- Ga3 Pt4 Sn1 Sr2 in P-4m2, tetragonal, Ge substituting for Sn, 1 in 4: r2SCAN lattice parameter a 4.474 angstrom, c-axis lattice parameter 10.19 angstrom, ⟨d<sub>NN</sub>⟩ (dopant site, 4-fold coordination) 2.520 angstrom, ΔV<sub>atom</sub>/V<sub>atom</sub> -0.992 %
- B4 C1 O4, slab model of the (110) surface, about 12 Å thick (on the ordered crystal's own axes): PBEsol lattice parameter a 3.687 angstrom, unit-cell edge length b 8.058 angstrom, mean nearest-neighbor separation 1.469 angstrom, separation of the outermost nuclei along the surface normal 11.12 angstrom